First-principles data

## β-Si$_{3}$N$_{4}$, C dopant on a Si site, defect charge -2, C in a relaxed off-site position, scattering by free carriers excluded, 1e20 defects per cm³, mean over crystal directions
r²SCAN + T-matrix and Boltzmann transport results
remark: this method missed its lab check on dopants that give free carriers; the defect's scattering is probably a little low; this method makes the pure crystal's conductivity far too high
additional thermal resistivity at 300 K: 3.9 m K/kW